Calculated properties

formula  system  functional  remark  result
TiN(111), with a full layer of O in the places of the next N, and H on one O in three, carrying the product of O-H* + Ru(tmm)(CO)3 → O-Ru(CO)3(tmm·H)*  reaction Ru(CO)3(tmm·H)* + H2 → RuH(CO)3(tmm·H)* + H* (with that H on an atom that held the fragment), 0.93 nm² supercell  RPBE//r²SCAN+rVV10  not checked against measurements; a product has no bond to the surface, and might desorb; other bonds change too; the precursor's own reaction is doubtful; the reference surface relaxed to a lower form  reaction energy (from the separated reactants to the adsorbed products) -0.88 eV
bare cubic TaN(100), distorted  MoO2Cl2 adsorbed on a full inhibitor layer of aniline (bound by aniline → C6H6N* + ½ H2; 3.9 per nm²), 1.54 nm² cell, gas at 10 Pa  transition-state theory on optB88-vdW//r²SCAN+rVV10  not checked against measurements; its electronic state is in doubt; the adsorbed precursor is ionized, so this holds only at about one per cell; the ideal slab's distortion is peculiar to this cell; with estimated vibrations  log10 of the equilibrium fractional coverage by the intact molecule, ignoring reactions (400 °C) -2.9
bare W(110) slab  tetrakis(dimethylamido)zirconium adsorbed on a full inhibitor layer of aniline (bound by aniline → C6H6N* + ½ H2; 2.7 per nm²), 1.48 nm² supercell  rev-vdW-DF2//r²SCAN+rVV10  not checked against measurements  molecular adsorption energy (negative if bound) -0.85 eV
amorphous SiO$_{2}$ with 4.1×10¹⁴ OH/cm²  reaction AlHMe2 → AlC2H6* + H* (AlHMe2 = hydridodimethylaluminium) at a full inhibitor layer of (dimethylamino)trimethylsilane (bound by SiMe3(NMe2) + H* → SiC3H9* + C2H7N; 2.8 per nm²), less one molecule per cell,, supercell area 1.45 nm², p$_{gas}$ = 10 Pa  transition-state theory on rev-vdW-DF2//r²SCAN+rVV10  not checked against measurements; one patch of a glass that a learned potential made; the slab has a lower form; with estimated vibrations  log10 of the rate constant of the reaction from the adsorbed state in s⁻¹ (250 °C) 6.0
bare Ru(0001) slab  reaction C11H19O2* + H2 → Hthd + H* at a full inhibitor layer of 2,2,6,6-tetramethyl-3,5-heptanedione (enol) (bound by Hthd → C11H19O2* + ½ H2; 1.9 per nm²), 1.57 nm² supercell  r²SCAN+rVV10  this method missed its lab check on layers' densities and losses; a barrierless path may exist  activation barrier (from the adsorbed state) 0.54 eV; transition-state energy (relative to the separated reactants) -0.11 eV; largest barrier from a minimum on the path itself 0.79 eV
amorphous HfO$_{2}$ with 6.7×10¹⁴ OH/cm²  reaction O-H* + InCp → O-In* + CpH (InCp = (cyclopentadienyl)indium) at a full inhibitor layer of (dimethylamino)trimethylsilane (bound by SiMe3(NMe2) + H* → SiC3H9* + C2H7N; 2.5 per nm²), less one molecule per cell,, supercell area 1.19 nm², p$_{gas}$ = 10 Pa  transition-state theory on rev-vdW-DF2//r²SCAN+rVV10  not checked against measurements; one patch of a glass that a learned potential made; with estimated vibrations  Arrhenius activation energy of the reaction from the adsorbed state (250 °C) 0.60 eV; log10 of the rate constant of the reaction from the adsorbed state in s⁻¹ (250 °C) 6.8; log10 of the reverse rate constant in s⁻¹ (250 °C) 8.2; log10 of the reaction probability per collision (250 °C) -4.5
bare Cu(111)  Si(NCO)4 adsorbed on a full inhibitor layer of aniline (bound by aniline → C6H6N* + ½ H2; 5.4 per nm²), 1.48 nm² cell, gas at 10 Pa  transition-state theory on optB88-vdW//r²SCAN+rVV10  not checked against measurements; with estimated vibrations  log10 of the equilibrium fractional coverage by the intact molecule, ignoring reactions (250 °C) -9.1
amorphous Al$_{2}$O$_{3}$ with 7.2×10¹⁴ OH/cm²  reaction O-[C5H10F3Si]* + MoCl5 → O-MoCl4* + [C5H10F3Si]Cl at a full inhibitor layer of (dimethylamino)dimethyl(3,3,3-trifluoropropyl)silane (bound by SiMe2(C2H4CF3)(NMe2) + H* → SiC5H10F3* + C2H7N; 1.8 per nm²), supercell area 1.11 nm², p$_{gas}$ = 10 Pa  transition-state theory on HSE06-D3(BJ)//r²SCAN+rVV10  not checked against measurements; a higher saddle may lie on the way; an unconfirmed saddle; one patch of a glass that a learned potential made; other bonds change too; the slab has a lower form; with estimated vibrations  log10 of the rate constant of the reaction from the adsorbed state in s⁻¹ (400 °C) 3.6